Calculated properties

We ran r2SCAN+rVV10 on t-phase HfO2 (P42/nmc) with 12.5% Fe (cation-site basis) and 3.12% compensating O vacancies (O-site basis) (unstressed, disorder represented by a single Hf28Fe4O62 quasirandom cell) (remark: the tetragonal cell is distorted, and is tetragonal only on average) and found that its CN_eff(Fe) is 4.4, its average bond length of Fe is 1.948 angstrom, its CN_eff(Hf) is 6.7, its average bond length of Hf is 2.130 angstrom, its CN_eff(O) is 3.3 and its average bond length of O is 2.109 angstrom.